Calculated properties

With r2SCAN ΔSCF on r2SCAN+rVV10 geometries, we obtain for an N atom (in C8H23N4Ta; bonded to 2 C and Ta) of the adsorbed product of the step O-Ta(NMe2)4* + H → O-Ta(NMe2)3(NMeCH2)* + H2 (earlier: Ta(NMe2)5 binds at O-H and loses NMe2 as HNMe2) on SiO2(101) (α-cristobalite, single SiOH: 4.9 nm⁻²) (surface coverage 0.61 nm⁻²) (remark: not checked against measurements; the product may have lower forms) a core-level N 1s binding-energy shift relative to N bonded to 2 C and Ta in gaseous Ta(NMe2)5, a mean over 5 such atoms of 0.95 eV, an initial-state effect on the N 1s CLBE shift, referenced to N bonded to 2 C and Ta in Ta(NMe2)5 vapor, mean over 5 such atoms of 1.79 eV and a screening contribution to the N 1s binding-energy shift relative to N bonded to 2 C and Ta in pentakis(dimethylamido)tantalum vapour, averaged over 5 such atoms of -0.84 eV. Calculations on the aluminum-boron pair (AlB–BN) in hexagonal BN (at the measured lattice, charge +2, atom: N with 4 B at 1.54 to 1.63 Å, 1.6 Å from the defect) with r2SCAN ΔSCF (remark: such values missed their lab check) yield an EB(N 1s) − EB(N 1s, perfect crystal) of 3.09 eV, a N 1s initial-state CLS vs. defect-free bulk of 3.31 eV and a core-hole screening component of the nitrogen 1s XPS chemical shift vs. the defect-free crystal of -0.22 eV. With r2SCAN ΔSCF on r2SCAN+rVV10 geometries, we obtain for an N atom (in NH2; bonded to 2 H, and to 2 Ga of the surface) of the adsorbed product of the step NH3 → NH2* + H* (NH3 dissociates at a bond to H) on bare GaN(10-10) (coverage 1.01 per nm²) (remark: not checked against measurements; the product may have lower forms) a N 1s binding energy shift relative to N bonded to 3 H in gas-phase NH3 of -1.90 eV, a ΔBE_initial(N 1s) vs. N bonded to 3 H in NH3(g) of 1.41 eV and a final-state contribution to the N 1s core-level shift relative to N bonded to 3 H in gas-phase NH3 of -3.31 eV. Calculations on an N atom (in C10H24N3W; bonded to 2 C and W) of reacted W(NtBu)2(NMe2)2 (split into C10H24N3W (on Mo) and C2H6N (on Mo)) on bare Mo(110) (coverage 0.65 per nm²) with r2SCAN ΔSCF on r2SCAN+rVV10 geometries (remark: not checked against measurements; other products may be lower) yield a core-level N 1s binding-energy shift (relative to N bonded to 2 C and W in gaseous W(NtBu)2(NMe2)2, after adding the adsorbate-free surface's work function) of -0.21 eV, an initial-state part of the N 1s shift (relative to N bonded to 2 C and W in gaseous W(NtBu)2(NMe2)2, after adding the adsorbate-free surface's work function) of 1.76 eV and a final-state (screening) part of the N 1s shift (relative to N bonded to 2 C and W in gaseous W(NtBu)2(NMe2)2, after adding the adsorbate-free surface's work function) of -1.97 eV. Calculations on an N atom (in C8H24N4Ta; bonded to 2 C and Ta; one of 4 alike) of the adsorbed product of the step O-H* + Ta(NMe2)5 → O-Ta(NMe2)4* + HNMe2 on Ge(100)-(2×1):H,OH with one of each on every dimer and all OH along the same edge of the row (surface coverage 0.78 nm⁻²) with PBEsol ΔSCF on r2SCAN+rVV10 geometries (remark: not checked against measurements; the product may have lower forms) yield a core-level N 1s binding-energy shift relative to N bonded to 2 C and Ta in gaseous Ta(NMe2)5, a mean over 5 such atoms of -0.42 eV. Calculations on an N atom (in H3N2; bonded to 2 H and N, and to Ti of the surface; accepting an H bond from O) of the adsorbed product of the step OH* + N2H4 → NHNH2* + H2O on hydroxylated anatase TiO2 (001) facet with 4.7 singly coordinated OH groups per nm² (surface coverage 0.78 nm⁻²) with r2SCAN ΔSCF on r2SCAN+rVV10 geometries (remark: not checked against measurements; the real surface's full reconstruction is left out; the product may have lower forms) yield a N 1s binding energy shift relative to N bonded to 2 H and N in gas-phase N2H4 of 0.33 eV, a ΔBE_initial-state(N 1s) vs. N bonded to 2 H and N in N2H4(g) of 2.71 eV and a core-hole screening contribution to the N 1s binding energy shift with respect to N bound to 2 H and another N in gaseous N2H4 of -2.38 eV. Calculations on an N atom (bonded to 3 Si at 1.71 to 1.78 Å; 4.8 Å from the defect's centre; 5.3 Å into the amorphous Si3N4 from the interface at the N face (000-1) of GaN) at an N vacancy (charge 0; spin moment 1 μB; 5.1 Å into the amorphous Si3N4 from the interface at the Ga face (0001) of GaN) in a stack of Si3N4 on the polar planes of GaN with HSE06 ΔSCF (remark: atoms' shifts narrowly missed their lab check; one small model of the interface; the mean of any spin-split line; includes a wider rearrangement of the stack; atoms move off their sites; a lower structure may be missing) yield an EB(N 1s, with defect) − EB(N 1s, same atom without defect) of -0.26 eV.